Mg3P2(11-20) slab (P-3m1), 6.2 Å slab / vdW-DF-cx / ionization potential (IP): 4.51 eV
NiRuSi2, (110) thin film, thickness ≈ 8 Å, V substituted for the outermost Ru / PBEsol / avg. NN distance rNN: 2.404 Å / height difference Δz between the highest and lowest atoms: 6.282 Å / nearest-neighbour separation between a substitutional atom and the host film: 2.488 Å